Simulation summary

compound & symmetry & case & method & remark & result \\
\hline
Ir(111), with a quarter layer of O in fcc hollows (2×2) & - & Ir atom (bonded to 9 C) of intact adsorbed (1,5-cyclooctadiene)(ethylcyclopentadienyl)iridium, coverage 0.98 per nm² & r2SCAN ΔSCF on r2SCAN+rVV10 geometries & its lab check passed, but had no case like this; less sure for a transition metal in a compound & core-level Ir 4f7/2 binding energy (from the Fermi level, calibrated to one measured line) 61.59 eV; core-level Ir 4f7/2 binding-energy shift (relative to the substrate's own line) 0.78 eV; initial-state part of the Ir 4f7/2 shift (relative to the substrate's own line) -0.69 eV; final-state (screening) part of the Ir 4f7/2 shift (relative to the substrate's own line) 1.47 eV \\
amorphous Si$_{40}$O$_{70}$ cell representing SiOₓ at x = 1.75 & - & reaction Si-Si + H2 → Si-H + H-Si of one molecule with one Si-Si bond, one typical bond, r = 2.35 Å, attacked Si with CN_O = 3 and CN_Si = 1, leaving Si with CN_O = 3 and CN_Si = 1, leaving-atom angles to the bond 105°/112°/116° & r2SCAN+rVV10 & this method missed its lab check on reaction energies; the glass is a bond-switching model & free energy of reaction (each gas at 1 bar, 25 °C) 0.65 eV; free energy of reaction (each gas at 1 bar, 400 °C) 1.17 eV; free energy of reaction (each gas at 1 bar, 900 °C) 1.86 eV \\
indium interstitial close to the amorphous HfO$_{2}$/amorphous InGaZn$_{4}$O$_{7}$ interface & - & 2.7 Å into the amorphous HfO2 from interface 1, bonded to 5 O at charge +3, bonded to 2 Hf + 3 O at charge +1 & hybrid DFT (HSE06) & one site in one model & net spin moment (charge state +2) 1 μB; length of the In atom's shortest bond, to O (charge state +2) 2.139 Å; intrinsic atomic orbital (IAO) charge of the In atom (charge state +2) 0.71 e; largest Hirshfeld spin of one atom, on In (charge state +2) 0.39 μB \\
monoclinic (P21/c) HfO2 with Sc on 6.25% of the cation sites and H on 3.12% of the anion sites & - & stress-free, one quasi-random Hf30Sc2O62H2 cell & hybrid DFT (HSE06) & not checked against measurements & shortest edge of the pseudocubic cell 5.128 Å; middle edge of the pseudocubic cell 5.164 Å; longest edge of the pseudocubic cell 5.296 Å \\
antipolar Pbca ZrO$_{2}$ with a cation-site Mg fraction of 3.12% and O-site vacancy fractions of 1.56% compensating plus 1.56% uncompensated & - & fully relaxed Zr$_{31}$MgO$_{62}$ supercell, one special quasi-random structure & HSE06 on r2SCAN+rVV10 geometries & not checked against measurements & theoretical band gap (counting any defect levels) 2.36 eV \\
BPSG dielectric containing three boron and two phosphorus atoms per 14 silicon atoms (represented by Si$_{28}$B$_{6}$P$_{4}$O$_{75}$) & - & reaction Si-O + HCl → Si-Cl + H-O of one molecule with one Si-O bond, average of 3 typical bonds & rev-vdW-DF2 on r2SCAN+rVV10 geometries & the same calculation in r2SCAN+rVV10 missed its lab check on reaction energies; the glass is a bond-switching model; at some sites the attacked bond doesn't fully break & reaction energy (from the free gas and the empty glass, negative if favourable) 1.14 eV \\
interstitial O near the interface of amorphous SiO2 on amorphous InGaZnO4 (model 2) & - & 0.4 Å into the amorphous SiO2 from interface 2, bonded to 2 O at charge +2, bonded to 1 Si + 2 Zn at charge -2 & DFT (r2SCAN) & one site in one model; includes a wider rearrangement of the stack; the same calculation in HSE06 missed its lab check & transition level above valence band of amorphous InGaZnO4 (0/-1) 0.46 eV \\
the gas-phase protolysis Pt(MeCp)(CH3)2Cl + HCl → Pt(MeCp)(CH3)Cl2 + CH4 & - & - & transition-state theory with Eckart tunneling on PBE0-D3(BJ)//ωB97X-D3(BJ) & the same calculation in ωB97M-V missed its lab check on rates & log10 of the rate constant in cm³ molecule⁻¹ s⁻¹ (100 °C, high-pressure limit) -30.9; log10 of the rate constant in cm³ molecule⁻¹ s⁻¹ (200 °C, high-pressure limit) -27.2; log10 of the rate constant in cm³ molecule⁻¹ s⁻¹ (300 °C, high-pressure limit) -24.8; log10 of the rate constant in cm³ molecule⁻¹ s⁻¹ (400 °C, high-pressure limit) -23.0 \\
α-cristobalite SiO2(101) with 4.9 single silanols per nm² & - & band of the skeletal bend at C bonded to O and Ru (mixed with the skeletal bend at Ru bonded to six C and O; bend of OH bonded to Ru and Si; the 3rd highest in wavenumber of 3 such; one mode per cell) at the reacting site after the step Ru(chd)(CO)3 → Ru(chd)(CO)2* + CO (chd = 1,3-cyclohexadiene), 1.6 nm² cell & r2SCAN+rVV10 & not checked against measurements; the product may have lower forms; less sure, as it couples to atoms that were held & infrared intensity (per cell, field normal to the surface) 0.8 km/mol \\
HfZrO4 & Pc & La on Hf's site next to a vacancy of O, polar orthorhombic phase, Hf and Zr in alternate (001) planes, charge 0, spin 1/2, on the O site with 2 Hf and 1 Zr at a mean 2.11 Å, about C1 symmetry & DD-PBE0 on HSE06 geometries & - & net spin on all the Hf atoms 0.15 electrons; net spin on all the La atoms 0.19 electrons; net spin on all the O atoms 0.32 electrons; net spin on all the Zr atoms 0.34 electrons \\
amorphous Ga-Zn-O with Ga:Zn = 1:5 & - & O atom (bonded to 1 Ga and 3 Zn; 3.94 Å from the defect) at interstitial H (charge -1; as a hydroxyl; nearest metals Zn at 2.3 Å, Zn at 2.3 Å, Ga at 2.4 Å, Zn at 2.4 Å and Zn at 2.6 Å) & DFT (r2SCAN) & such values missed their lab check; a learned potential made the glass; it may ionize in a larger cell; metals trap two of the electrons, and in HSE06 such forms are almost never as stable as charge +1 & quadrupole coupling C_Q of ¹⁷O -2.73 MHz; field-gradient asymmetry η 0.07 \\
amorphous Ga$_{2}$O$_{3}$ & - & O atom (neighbours Ga at 1.86 Å (which has 4 O), Ga at 1.92 Å (3 O), Ga at 1.92 Å (5 O); 3.08 Å from the defect) at an O vacancy holding one H (charge -1; as H on metal; the missing O was bonded to 3 Ga; nearest metals Ga at 1.5 Å, Ga at 1.8 Å, Ga at 2.2 Å, Ga at 3.3 Å and Ga at 3.4 Å) & HSE06 ΔSCF on r2SCAN geometries & not checked against measurements; a learned potential made the glass; metals trap two of the electrons; without the cell's charged background, about 0.2 eV higher per unit of positive charge & core-level O 1s binding-energy shift (relative to its element's mean in the defect-free film) -0.28 eV \\
AlCTa$_{2}$ & P6$_{3}$/mmc & vacancy-mediated zinc diffusion, on the Al sublattice, in a pair with one Al vacancy & optB86b-vdW on r2SCAN geometries & not checked against measurements & solute-vacancy binding energy (positive if they attract) -0.05 eV \\
inward diffusion of N on ferromagnetic Co (0001) & - & 10.5 at./nm² of adsorbed N (5 per simulation cell), surface-to-subsurface migration of the weakest-bound atom between its most stable sites, final depth up to 2.15 Å, others as surface spectators & BEEF-vdW + harmonic transition-state theory on rescaled rev-vdW-DF2 geometries and vibrations & not checked against measurements; a lower route may have been missed & log10 of the rate constant in s⁻¹ (200 °C) 3.9; log10 of the rate constant in s⁻¹ (300 °C) 5.4; log10 of the rate constant in s⁻¹ (400 °C) 6.6 \\
h-boron nitride & - & oxygen dopant on a nitrogen site next to a missing boron atom, at the measured lattice, charge 0, spin 1, about C2v symmetry, nucleus: N with 2 B at 1.40 Å, with the most spin, mean of 2 alike & hybrid DFT (HSE06) & - & net p spin on the atom (in its PAW sphere) 0.575 electrons \\
pristine Cu(100) & - & O atom (bonded to H and C, and to 2 Cu of the surface) of intact adsorbed iPrOH, 0.99 nm⁻² coverage & PBEsol ΔSCF on r2SCAN+rVV10 geometries & - & core-level O 1s binding energy (from the Fermi level, calibrated to one measured line) 533.34 eV \\